DFT results

When w-ZnO ((0001) film at +1% biaxial strain, single domain) is calculated with r2SCAN (remark: not checked against measurements), the stiffness tensor element c$_{11}$ is 207 GPa, the stiffness tensor element c$_{12}$ is 124 GPa, the stiffness tensor element c$_{13}$ is 109 GPa, the stiffness tensor element c$_{33}$ is 201 GPa and the stiffness tensor element c$_{44}$ is 40 GPa.
When polar orthorhombic (Pca21) ZrO2 with Mg on 3.12% of the cation sites and Ta on 6.25% of the cation sites (stress-free, one quasi-random Zr29Ta2MgO64 cell, single domain, axis 1 the long one and 3 along the polarization as counted from fluorite) is calculated with r2SCAN (remark: not checked against measurements), the stiffness tensor element c$_{11}$ is 337 GPa, the stiffness tensor element c$_{22}$ is 381 GPa, the stiffness tensor element c$_{33}$ is 375 GPa, the stiffness tensor element c$_{23}$ is 122 GPa, the stiffness tensor element c$_{13}$ is 94 GPa and the stiffness tensor element c$_{12}$ is 127 GPa.
When wurtzite-structure AlN containing 16.7 at.% beryllium and 16.7 at.% tin relative to total cations (stress-free, one quasi-random Al32Be8Sn8N48 cell, single domain) is calculated with r2SCAN (remark: not checked against measurements), the stiffness tensor element c$_{11}$ is 356 GPa, the stiffness tensor element c$_{12}$ is 124 GPa, the stiffness tensor element c$_{13}$ is 102 GPa, the stiffness tensor element c$_{33}$ is 341 GPa and the stiffness tensor element c$_{44}$ is 105 GPa.
We ran r2SCAN on polar orthorhombic (Pca21) ZrO2 with In on 6.25% of the cation sites and compensating vacancies on 1.56% of the O sites ((111) film at -2% biaxial strain, one quasi-random Zr30In2O63 cell, single domain, axis 1 the long one and 3 along the polarization as counted from fluorite) (remark: not checked against measurements) and found that its stiffness tensor element c$_{11}$ is 382 GPa, its stiffness tensor element c$_{22}$ is 391 GPa, its stiffness tensor element c$_{33}$ is 390 GPa, its stiffness tensor element c$_{23}$ is 137 GPa, its stiffness tensor element c$_{13}$ is 126 GPa and its stiffness tensor element c$_{12}$ is 161 GPa.
When boron-doped wurtzite Al$_{0.75}$Sc$_{0.25}$N (2.08% of cation sites) (stress-free, one quasi-random Al35Sc12BN48 cell, single domain) is calculated with LDA (remark: not checked against measurements), the stiffness tensor element c$_{11}$ is 329 GPa, the stiffness tensor element c$_{12}$ is 159 GPa, the stiffness tensor element c$_{13}$ is 138 GPa, the stiffness tensor element c$_{33}$ is 230 GPa and the stiffness tensor element c$_{44}$ is 105 GPa.
When wurtzite GaN with Lu on 25% of the cation sites (stress-free, one quasi-random Ga36Lu12N48 cell, single domain) is calculated with LDA (remark: not checked against measurements), the stiffness tensor element c$_{11}$ is 283 GPa, the stiffness tensor element c$_{12}$ is 139 GPa, the stiffness tensor element c$_{13}$ is 123 GPa, the stiffness tensor element c$_{33}$ is 261 GPa and the stiffness tensor element c$_{44}$ is 75 GPa.
We ran LDA on wurtzite GaN with Be on 8.33% of the cation sites and Sn on 8.33% of the cation sites (stress-free, one quasi-random Ga40Be4Sn4N48 cell, single domain) (remark: not checked against measurements) and found that its stiffness tensor element c$_{11}$ is 351 GPa, its stiffness tensor element c$_{12}$ is 132 GPa, its stiffness tensor element c$_{13}$ is 99 GPa, its stiffness tensor element c$_{33}$ is 385 GPa and its stiffness tensor element c$_{44}$ is 92 GPa.
We ran HSE06 on wurtzite GaN with Li on 12.5% of the cation sites and Zr on 25% of the cation sites (stress-free, one quasi-random Ga30Zr12Li6N48 cell, single domain) (remark: not checked against measurements) and found that its stiffness tensor element c$_{11}$ is 254 GPa, its stiffness tensor element c$_{12}$ is 118 GPa, its stiffness tensor element c$_{13}$ is 104 GPa, its stiffness tensor element c$_{33}$ is 162 GPa and its stiffness tensor element c$_{44}$ is 77 GPa.
We ran r2SCAN on Al-doped polar orthorhombic ZrO$_2$ (Pca2₁) with Al on 6.25% of cation sites and charge-compensating vacancies on 1.56% of O sites (stress-free, one quasi-random Zr30Al2O63 cell, single domain, axis 1 the long one and 3 along the polarization as counted from fluorite) (remark: not checked against measurements) and found that its stiffness tensor element c$_{11}$ is 299 GPa, its stiffness tensor element c$_{22}$ is 380 GPa, its stiffness tensor element c$_{33}$ is 391 GPa, its stiffness tensor element c$_{23}$ is 132 GPa, its stiffness tensor element c$_{13}$ is 93 GPa and its stiffness tensor element c$_{12}$ is 119 GPa.
We ran HSE06 on wurtzite GaN carrying Zn on the cation sublattice at 4.17% site occupancy and O on the anion sublattice at 4.17% site occupancy (stress-free, one quasi-random Ga46Zn2N46O2 cell, single domain) (remark: not checked against measurements) and found that its stiffness tensor element c$_{11}$ is 356 GPa, its stiffness tensor element c$_{12}$ is 132 GPa, its stiffness tensor element c$_{13}$ is 97 GPa, its stiffness tensor element c$_{33}$ is 390 GPa and its stiffness tensor element c$_{44}$ is 97 GPa.
When Ce-substituted Pca2₁ ZrO$_2$, 6.25% of cation sites ((001) film at +2% biaxial strain, one quasi-random Zr30Ce2O64 cell, single domain, axis 1 the long one and 3 along the polarization as counted from fluorite) is calculated with PBEsol (remark: not checked against measurements), the stiffness tensor element c$_{11}$ is 242 GPa, the stiffness tensor element c$_{22}$ is 343 GPa, the stiffness tensor element c$_{33}$ is 326 GPa, the stiffness tensor element c$_{23}$ is 109 GPa, the stiffness tensor element c$_{13}$ is 75 GPa and the stiffness tensor element c$_{12}$ is 79 GPa.
When lutetium-doped wurtzite Al$_{0.83}$Sc$_{0.17}$N (4.17% of cation sites) (stress-free, one quasi-random Al38Sc8Lu2N48 cell, single domain) is calculated with PBEsol (remark: not checked against measurements), the stiffness tensor element c$_{11}$ is 316 GPa, the stiffness tensor element c$_{12}$ is 141 GPa, the stiffness tensor element c$_{13}$ is 125 GPa, the stiffness tensor element c$_{33}$ is 249 GPa and the stiffness tensor element c$_{44}$ is 96 GPa.